DFT results

Pd12RhCo2 in C2/m by r²SCAN+rVV10 (remark: doubtful: the cells may be in different spin or electronic states, so their differences needn't come from the stated change) → electronic density of states near the Fermi level (within about 0.4 eV) 1.126 states/eV per atom
Zr5AlC2 in P-6m2, neutral Al vacancy, 32-atom cell by vdW-DF2 → electronic density of states near the Fermi level (within about 0.4 eV) 0.672 states/eV per atom
Mg5Zn4Al4 in P-1, neutral Al-on-Zn antisite, 26-atom cell by optB88-vdW → electronic density of states near the Fermi level (within about 0.4 eV) 0.394 states/eV per atom
GaAuZr6 in Pm-3 by HSE06 → electronic density of states near the Fermi level (within about 0.4 eV) 0.688 states/eV per atom